First-principles data

## splitting of a free GeCl(NH2)3 molecule into neutral Ge(NH2)3 and Cl fragments
CCSD(T)//ωB97X-D3(BJ) results
remark: not checked against measurements
BDE(0 K): 4.30 eV

## gas-phase dissociation Ta(NtBu)(OH) → Ta(NtBu) + OH
r2SCAN-D4//ωB97X-D3(BJ) results
remark: not checked against measurements
BDE(0 K): 5.27 eV

## splitting of a free IrO2F molecule into neutral IrOF and O fragments
ωB97M-V//ωB97X-D3(BJ) results
remark: not checked against measurements
BDE(0 K): 4.04 eV

## the gas-phase dissociation CFCl2Br → CFClBr + Cl
ωB97M-V//ωB97X-D3(BJ) results
remark: not checked against measurements
BDE(0 K): 3.23 eV

## the gas-phase dissociation HfCp2(OMe) → HfCp(OMe) + Cp
B2GP-PLYP-D3(BJ)//ωB97X-D3(BJ) results
remark: not checked against measurements
BDE(0 K): 4.54 eV

## gas-phase dissociation HNsBu2 → CH3CH2CHNHCH(CH3)CH2CH3 + CH3, parent molecule: di-sec-butylamine
r2SCAN-D4//ωB97X-D3(BJ) results
remark: not checked against measurements
BDE(0 K): 3.02 eV

## splitting of a free CrCl2 molecule into neutral CrCl and Cl fragments
r2SCAN-D4//ωB97X-D3(BJ) results
remark: not checked against measurements
BDE(0 K): 3.83 eV

## reaction TiCl(g) → Ti(g) + Cl(g)
ωB97M-V//ωB97X-D3(BJ) results
remark: not checked against measurements; a ground state's spin is unsure
BDE(0 K): 4.33 eV

## the gas-phase dissociation SiH(OH)3 → Si(OH)3 + H
CCSD(T)//ωB97X-D3(BJ) results
remark: not checked against measurements
BDE(0 K): 4.15 eV

## splitting of a free BHBr2 molecule into neutral BHBr and Br fragments
CCSD(T)//ωB97X-D3(BJ) results
remark: not checked against measurements
BDE(0 K): 4.35 eV

## gas-phase dissociation NHEt → CH2=NH + CH3, parent molecule: ethylaminyl radical
r2SCAN-D4//ωB97X-D3(BJ) results
remark: not checked against measurements
BDE(0 K): 0.94 eV

## gas-phase dissociation HfCl3(SMe) → HfCl2(SMe) + Cl
PBE0-D3(BJ)//ωB97X-D3(BJ) results
remark: not checked against measurements
BDE(0 K): 5.26 eV

## splitting of a free BHCl molecule into neutral BCl and H fragments
CCSD(T)//ωB97X-D3(BJ) results
remark: not checked against measurements
BDE(0 K): 2.57 eV

## the gas-phase dissociation GaHEt → GaH + C2H5
ωB97M-V//ωB97X-D3(BJ) results
remark: not checked against measurements
BDE(0 K): 1.22 eV

## splitting of a free NbCl3 molecule into neutral NbCl2 and Cl fragments
r2SCAN-D4//ωB97X-D3(BJ) results
remark: not checked against measurements
BDE(0 K): 4.39 eV

## gas-phase dissociation AlMe(NCO) → AlMe + NCO
B2GP-PLYP-D3(BJ)//ωB97X-D3(BJ) results
remark: not checked against measurements
BDE(0 K): 3.92 eV

## reaction MnBr(CO)4(g) → MnBr(CO)3(g) + CO(g)
r2SCAN-D4//ωB97X-D3(BJ) results
remark: not checked against measurements
BDE(0 K): 1.21 eV

## the gas-phase dissociation SiMe3(NEt2) → SiMe3 + NEt2
PBE0-D3(BJ)//ωB97X-D3(BJ) results
remark: not checked against measurements
BDE(0 K): 3.80 eV

## gas-phase dissociation GeMe(OMe) → GeMe + OCH3
CCSD(T)//ωB97X-D3(BJ) results
remark: not checked against measurements
BDE(0 K): 3.95 eV

## gas-phase dissociation Se(SiMe3) → Se + SiMe3
PBE0-D3(BJ)//ωB97X-D3(BJ) results
remark: not checked against measurements
BDE(0 K): 3.45 eV

## splitting of a free RuH2Cl molecule into neutral RuHCl and H fragments
CCSD(T)//ωB97X-D3(BJ) results
remark: not checked against measurements; a species has a lower, rearranged form; a ground state's spin is unsure
BDE(0 K): 2.49 eV

## gas-phase dissociation CHF2CH2 → CH2=CF2 + H, parent molecule: 2,2-difluoroethyl radical
CCSD(T)//ωB97X-D3(BJ) results
remark: not checked against measurements
BDE(0 K): 1.51 eV

## gas-phase dissociation Ga(CH2Ph)Cl2 → GaCl2 + CH2Ph
r2SCAN-D4//ωB97X-D3(BJ) results
remark: not checked against measurements
BDE(0 K): 2.40 eV

## gas-phase dissociation TaCl5(NMe3) → TaCl5 + NMe3
r2SCAN-D4//ωB97X-D3(BJ) results
remark: not checked against measurements
BDE(0 K): 0.98 eV